Computed values

## Ba2MgPtAu in P4/nmm
r2SCAN results
abs. cross section per particle volume (small sphere in water, 400–700 nm): 29 μm²/μm³
abs. cross section per particle volume (small sphere in water, 700–1350 nm): 8.4 μm²/μm³

## LaAuZn in P63/mmc
r2SCAN results
abs. cross section per particle volume (small sphere in water, 400–700 nm): 30 μm²/μm³
abs. cross section per particle volume (small sphere in water, 700–1350 nm): 4.3 μm²/μm³

## Ir2AuSn4 in R-3m
r2SCAN results
abs. cross section per particle volume (small sphere in water, 400–700 nm): 15 μm²/μm³
abs. cross section per particle volume (small sphere in water, 700–1350 nm): 6.5 μm²/μm³

## Pt2GaSn in P21/m
r2SCAN results
abs. cross section per particle volume (small sphere in water, 400–700 nm): 17 μm²/μm³
abs. cross section per particle volume (small sphere in water, 700–1350 nm): 7.1 μm²/μm³

## LaAg3In2 in Cmmm
r2SCAN results
abs. cross section per particle volume (small sphere in water, 400–700 nm): 21 μm²/μm³
abs. cross section per particle volume (small sphere in water, 700–1350 nm): 5.5 μm²/μm³

## RhGa2Al in Cmcm
r2SCAN results
abs. cross section per particle volume (small sphere in water, 400–700 nm): 10 μm²/μm³
abs. cross section per particle volume (small sphere in water, 700–1350 nm): 5.0 μm²/μm³

## YNbSi in P4/nmm
r2SCAN results
abs. cross section per particle volume (small sphere in water, 400–700 nm): 12 μm²/μm³
abs. cross section per particle volume (small sphere in water, 700–1350 nm): 5.0 μm²/μm³

## Sr2Au4ZnSi3 in P-4m2
r2SCAN results
abs. cross section per particle volume (small sphere in water, 400–700 nm): 23 μm²/μm³
abs. cross section per particle volume (small sphere in water, 700–1350 nm): 6.9 μm²/μm³

## La8Te4SeS3 in R-3m
r2SCAN+rVV10 results
abs. cross section per particle volume (small sphere in water, 400–700 nm): 23 μm²/μm³
abs. cross section per particle volume (small sphere in water, 700–1350 nm): 15 μm²/μm³

## V2MnRh in P4/mmm
r2SCAN results
abs. cross section per particle volume (small sphere in water, 400–700 nm): 13 μm²/μm³
abs. cross section per particle volume (small sphere in water, 700–1350 nm): 4.7 μm²/μm³

## NbV3Mo4 in P4/mmm
r2SCAN results
abs. cross section per particle volume (small sphere in water, 400–700 nm): 10 μm²/μm³
abs. cross section per particle volume (small sphere in water, 700–1350 nm): 3.9 μm²/μm³

## Fe4NiPt5 in P4/mmm
r2SCAN results
abs. cross section per particle volume (small sphere in water, 400–700 nm): 12 μm²/μm³
abs. cross section per particle volume (small sphere in water, 700–1350 nm): 5.4 μm²/μm³

## CuAs2Se in P3m1
r2SCAN+rVV10 results
abs. cross section per particle volume (small sphere in water, 400–700 nm): 13 μm²/μm³
abs. cross section per particle volume (small sphere in water, 700–1350 nm): 11 μm²/μm³

## MnPt6Al in P4/mmm
r2SCAN results
abs. cross section per particle volume (small sphere in water, 400–700 nm): 11 μm²/μm³
abs. cross section per particle volume (small sphere in water, 700–1350 nm): 4.7 μm²/μm³

## Y2CoIrAl in Imm2
r2SCAN results
abs. cross section per particle volume (small sphere in water, 400–700 nm): 17 μm²/μm³
abs. cross section per particle volume (small sphere in water, 700–1350 nm): 5.8 μm²/μm³

## CaPd2Ag3 in P6/mmm
r2SCAN results
abs. cross section per particle volume (small sphere in water, 400–700 nm): 27 μm²/μm³
abs. cross section per particle volume (small sphere in water, 700–1350 nm): 6.8 μm²/μm³

## V3C2P in P63/mmc
r2SCAN results
abs. cross section per particle volume (small sphere in water, 400–700 nm): 14 μm²/μm³
abs. cross section per particle volume (small sphere in water, 700–1350 nm): 5.1 μm²/μm³

## Rh8Ir in I4/mmm
r2SCAN results
abs. cross section per particle volume (small sphere in water, 400–700 nm): 6.3 μm²/μm³
abs. cross section per particle volume (small sphere in water, 700–1350 nm): 1.4 μm²/μm³

## Mg3InGa7 in Cmcm
r2SCAN results
abs. cross section per particle volume (small sphere in water, 400–700 nm): 6.7 μm²/μm³
abs. cross section per particle volume (small sphere in water, 700–1350 nm): 2.3 μm²/μm³

## Ir2AgB2 in I4/mmm
r2SCAN results
abs. cross section per particle volume (small sphere in water, 400–700 nm): 12 μm²/μm³
abs. cross section per particle volume (small sphere in water, 700–1350 nm): 4.4 μm²/μm³

## ScNiBC in P4/nmm
r2SCAN results
abs. cross section per particle volume (small sphere in water, 400–700 nm): 15 μm²/μm³
abs. cross section per particle volume (small sphere in water, 700–1350 nm): 5.4 μm²/μm³

## BaMgPd in Cmcm
r2SCAN+rVV10 results
abs. cross section per particle volume (small sphere in water, 400–700 nm): 31 μm²/μm³
abs. cross section per particle volume (small sphere in water, 700–1350 nm): 7.1 μm²/μm³

## Ag3Au12Sb in P4/mmm
r2SCAN results
abs. cross section per particle volume (small sphere in water, 400–700 nm): 25 μm²/μm³
abs. cross section per particle volume (small sphere in water, 700–1350 nm): 2.2 μm²/μm³

## MgPdCuAu in F-43m
r2SCAN results
abs. cross section per particle volume (small sphere in water, 400–700 nm): 32 μm²/μm³
abs. cross section per particle volume (small sphere in water, 700–1350 nm): 2.6 μm²/μm³